Within time-dependent r²SCAN, CHf₄N₃ (R3̄m, No. 166) is found to have an energy loss at the strongest EEL peak by time-dependent density functional theory of 23.1 eV.
La₂NaO₆Ru (P2₁/c, No. 14) was studied in time-dependent r²SCAN, where its energy loss at the strongest EEL peak by time-dependent density functional theory equals 30.7 eV.
Within time-dependent r²SCAN, O₇Si₂V₂ (Fd3̄m, No. 227) is found to have an energy loss at the strongest EEL peak by time-dependent density functional theory of 29.6 eV.
Ca2AuN (Cmcm) was studied in time-dependent r²SCAN, where its energy loss at the strongest EEL peak by time-dependent density functional theory equals 12.1 eV.
Within time-dependent r²SCAN, As₂EuRu₂ (I4/mmm, No. 139) is found to have an energy loss at the strongest EEL peak by time-dependent density functional theory of 20.4 eV.
Cr₄GaSe₈ (F4̄3m, No. 216) was studied in time-dependent LDA, where its energy loss at the strongest EEL peak by time-dependent density functional theory equals 19.2 eV.
Within time-dependent r²SCAN, Al₂GeMn₃ (C2/m, No. 12) is found to have an energy loss at the strongest EEL peak by time-dependent density functional theory of 18.3 eV.
Within time-dependent r²SCAN, AlO₅RuSr (C2/c, No. 15) is found to have an energy loss at the strongest EEL peak by time-dependent density functional theory of 31.3 eV.